DFT results

formula  symmetry  system  theory  remark  result
Fe5Al4Si  P4/mmm  -  r²SCAN  -  magnetic moment per atom 0.27 Bohr magnetons per atom
trigonal Cd2HgSSe2(11-20) surface  P3m1  film 8.5 angstroms in thickness  r2SCAN+SOC  doubtful: it includes the strain energy of another functional's geometry  surface energy σ 0.31 J/m2
V4AgS8  I-4m2  (001) surface, 9.6 Å film  r2SCAN+D3(BJ)  -  magnetic moment per atom 0.41 Bohr magnetons per atom
tetragonal FePt3  P4/mmm  substitutional antimony impurity at the iron site, site fraction 1/8  r²SCAN  -  unit-cell parameter a 3.915 Å; cell length c 3.886 Å; mean distance between the dopant and its 12 nearest neighbours 2.814 Å; ΔV/V (per-atom volumes) 1.665 %
LiAg3Cu2P2S8  C2  -  HSE06  -  enthalpy of mixing ΔH_mix from the Aem2 end members Ag2CuPS4 and Li2CuPS4 -3.529 meV atom⁻¹
tetragonal SrCo2N2(100) surface  I4/mcm  film 6.0 angstroms in thickness  r²SCAN  -  surface energy σ 1.93 J/m2
tetragonal HfZrCN(100) surface  I-4m2  film 11.5 angstroms in thickness  r²SCAN  doubtful  E_vac − EF 2.73 eV
tetragonal Fr2AsCl5  I4mm  substitutional tellurium impurity at the chlorine site (site 2 of 2), site fraction 1/20  HSE06  -  substitution energy E_sub 2.68 eV
η-trimanganese dinitride(101) surface  I4/mmm  film 8.2 angstroms in thickness  r²SCAN  not the ground state  E_vac − EF 4.08 eV
monoclinic HfSe3 (hafnium triselenide)  P21/m  substitutional platinum impurity at the selenium site (site 1 of 3), site fraction 1/24  HSE06+D3(BJ)  -  substitution energy E_sub 1.25 eV
Ag2Al3  R-3m  neutral Al vacancy (next to 3 Ag and 9 Al), 35-atom cell  r²SCAN  -  mean density of states in a window of roughly ±0.4 eV centred on EF 0.323 states/eV per atom
PtNi3  R-3m  (10-10) surface, 6.0 Å film  r²SCAN  -  E_vac − EF 4.80 eV
hexagonal VFeSb(11-20) surface  P63/mmc  film 8.7 angstroms in thickness  HSE12s  doubtful: it includes the strain energy of another functional's geometry  surface energy σ -0.08 J/m2
tetragonal Hf2Fe2IrRhAl2  P-4m2  -  HSE06  -  V/N 14.4 Å³/atom
BaVNiAs2  I-4m2  -  r²SCAN  -  magnetic moment per atom 0.22 Bohr magnetons per atom
tetragonal Ti5Ru3(110) surface  P4/mmm  film 8.6 angstroms in thickness  r2SCAN+SOC  -  mean density of states in a window of roughly ±0.2 eV centred on EF 0.668 states/eV per atom
tetragonal Zr2Si (dizirconium silicide)  I4/mcm  -  optB88-vdW  -  mean density of states in a window of roughly ±0.4 eV centred on EF 0.617 states/eV per atom
monoclinic TaO2 (tantalum(IV) oxide)  P21/c  (010) surface, film 9.6 angstroms in thickness  HSE06  -  CBM depth below vacuum 3.57 eV
cubic V2Pd  Fd-3m  neutral hydrogen interstitial defect, cell size N_atoms = 24  PBEsol  -  mean density of states in a window of roughly ±0.4 eV centred on EF 0.911 states/eV per atom
monoclinic Pt7Ag5(001) surface  C2/m  film 20.6 angstroms in thickness  r²SCAN  -  surface energy σ 1.37 J/m2
monoclinic SrZrO3 (strontium zirconium trioxide)  C2/c  (110) surface, film 11.1 angstroms in thickness  HSE06  -  valence band maximum below the vacuum level 5.59 eV
MgZnAl  P-62m  -  PET-OMAD-S (machine-learned potential)  -  bulk elastic modulus 61 GPa
orthorhombic ordered Si0.5Ge0.25Sn0.25  Imm2  neutral missing germanium atom, 32-atom supercell, referenced to the pure elements  LDA  doubtful: it includes the strain energy of another functional's geometry  formation energy 3.04 eV
tetragonal LaCoGe3  I4mm  substitutional tin impurity at the germanium site (5-fold site), site fraction 1/15  SG4  doubtful: it includes the strain energy of another functional's geometry  substitution energy E_sub 0.57 eV